formula  case  functional  remark  ground-state charge for an electron chemical potential at the VBM of monolayer MoS₂ [e]  energetically favored charge state for a Fermi energy at the bottom of the conduction band of single-layer MoS₂ [e]
interstitial H near the interface of amorphous SiO2 on monolayer MoS2  0.4 Å into the monolayer MoS2 from interface 1, bonded to 1 O at charge +1, bonded to 1 H at charge -1  HISS  one site in one model; shallow levels aren't counted; includes a wider rearrangement of the stack; the defect moves or rebonds away from this site; its depth differs with its charge  1  -1